Simulation summary

Compound	Symmetry	Case	Functional	Result	observed
orthorhombic Ga1 Ge1 Zn2	#51	-	DFT (PBEsol)	theoretical density 6.948 g/cm3; average distance from each atom to its closest neighbor 2.720 Å; lattice constant a 3.967 Å; cell length b 3.863 Å; unit-cell parameter c 8.519 Å; average distance from the Ge site to its 12 nearest neighbors 2.941 Å	-
cubic KNbO3	-	+0.5% uniaxial strain along [001]	hybrid DFT (HSE06)	theoretical density 4.725 g/cm3; average distance from each atom to its closest neighbor 2.155 Å; shortest O–neighbor distance in the first coordination shell 1.988 Å; longest O–neighbour distance in the first coordination sphere 2.000 Å; mean transverse strain ε_trans -0.080 %	unstrained KNbO3 (cubic perovskite, Pm-3m): density = 4.634 g/cm³ (calculated from crystal structure)
A15 V3Ge	#223	-	DFT (r2SCAN)	mean density of states in a window of roughly ±0.2 eV centred on EF 1.413 states/eV per atom	-
tetragonal Cd1 Pb1 Se4 Zn1	#82	on the lattice of CdZnSnSe4	PBE0	calculated band gap Eg 1.70 eV	-
rhombohedral Cd1 O8 Pd4	#166	-	SevenNet-l3i5 (machine-learned potential)	enthalpy of formation -0.40 eV atom⁻¹	-
rhombohedral Al2 As2 B3 N3	#160	-	vdW-DF2	mean density of states in a window of roughly ±0.2 eV centred on EF 0.120 states/eV per atom	-
tetragonal Cd5 O1 S4	#119	-	DFT (r2SCAN)	electron effective mass m* 0.14 m0	-
tetragonal Co5 Ga2 Mn1	#139	+2% biaxial strain in the (110) plane	OFR2	mean density of states in a window of roughly ±0.2 eV centred on EF 0.597 states/eV per atom; DOS spin polarization near EF -19.11 %; largest single-site spin moment (m_max) 3.061 μ_B	-